First-principles data

We ran r²SCAN on BaSiO3 (R-3m) (-0.75% biaxial strain in the (0001) plane) and found that its effective mass of electrons is 0.43 mₑ.
When ordered Zn0.5Cd0.5S0.25Se0.25Te0.5 (No. 38) is calculated with GGA-PBEsol, the effective mass of electrons is 0.07 mₑ.
When BiBr3 (No. 14) is calculated with r²SCAN+D3(BJ), the effective mass of electrons is 0.67 mₑ.
We ran GGA-PBEsol on WTeO6 (No. 65) (-0.8% isotropic strain within the (100) plane) and found that its effective mass of electrons is 0.40 mₑ.
We ran HSE06 on Tl2SCl4Br2 (No. 139) and found that its effective mass of electrons is 0.54 mₑ.
When BiNbO4 (I41/a) (on the lattice of BiVO4) is calculated with r²SCAN, the effective mass of electrons is 1.01 mₑ.
We ran r²SCAN+rVV10 on SnGeO3 (R-3) (-1% uniaxial strain along [11-20]) (remark: doubtful) and found that its effective mass of electrons is 0.86 mₑ.
We ran GGA-PBEsol on Be2Cd3Se4Te (No. 44) and found that its effective mass of electrons is 0.12 mₑ.